Calculations on the (11-20) facet of Ga2AlP2As in P3m1 (3.9 Å slab) with GGA-PBEsol yield an E_vac − E_VBM of 5.61 eV.

With GGA-PBEsol, we obtain for the (100) facet of GaAl4As5 in Imm2 (8.1 Å slab) an E_vac − E_VBM of 5.32 eV.

With GGA-PBE, we obtain for the (100) facet of CdSb2 in Pna2_1 (22.7 Å slab) an E_vac − E_VBM of 4.41 eV.

With DFT-LDA, we obtain for a sheet of BiSbTe3 in P2/m (1 layer) an E_vac − E_VBM of 5.38 eV.

With HSE06@PBE, we obtain for a 2D form of SnPtS4 in P2/m (2-layer-thick film) an E_vac − E_VBM of 6.71 eV.

Calculations on the (110) facet of half-Heusler ScAuSn (4.6 Å slab) with HSE yield an E_vac − E_VBM of 4.20 eV.

Calculations on a 2D form of Sn2SeS3 in P-3m1 (3-layer-thick film) with HSEsol yield an E_vac − E_VBM of 7.00 eV.

Calculations on a 2D form of HfSnS4 in P2/m (2-layer-thick film) with PBE+D3(BJ) yield an E_vac − E_VBM of 6.54 eV.

With rVV10, we obtain for a 2D form of MoWTe4 in C2/m (4-layer-thick film) an E_vac − E_VBM of 4.84 eV.

With GGA-PBE, we obtain for the (11-20) facet of Ga2Al2SbAs3 in R3m (10.4 Å slab) an E_vac − E_VBM of 4.91 eV.

Calculations on the (100) facet of β-gallium oxide in C2/m (18.2 Å slab) with RPBE yield an E_vac − E_VBM of 6.87 eV.

Calculations on the (010) facet of MgCdZn2Te4 in Cm (4.4 Å slab) with PBE0@PBE yield an E_vac − E_VBM of 6.35 eV.

Calculations on the (010) facet of In3GaP4 in Cm (4.1 Å slab) with r²SCAN yield an E_vac − E_VBM of 5.83 eV.

With HSE, we obtain for the (110) facet of chalcopyrite copper aluminum ditelluride (6.4 Å slab) an E_vac − E_VBM of 5.66 eV.

Calculations on a 2D form of Janus SnSSe (4-layer-thick film) with HSE06@PBE (remark: doubtful) yield an E_vac − E_VBM of 5.92 eV.

Calculations on the (11-20) facet of layered LiMoO2 in R-3m (5.5 Å slab) with GGA-PBEsol yield an E_vac − E_VBM of 3.14 eV.